Simulation summary

compound  system  method  remark  quadrupole coupling C_Q of ¹⁷O [MHz]
InGaZnO4 in a low-density amorphous state at 5.24 g/cm³  O atom (bonded to 3 In at 2.15 to 2.17 Å), defect-free, melt-quenched sample 7  HSE06 on r2SCAN geometries  such values missed their lab check; a learned potential made the glass  5.27